Formula	System	Functional	Minimum Sn-Cu distance between adsorbate Sn and surface Cu [angstrom]	Minimum Cl-Cu distance between adsorbate Cl and surface Cu [angstrom]
adsorbed SnCl₄ on bare Cu(111)	coverage 1.14 per nm², reacted: split into SnCl2 (on Cu) and 2 × Cl (on Cu), 2 Sn-Cl bonds opened	r2SCAN+rVV10	2.71	2.36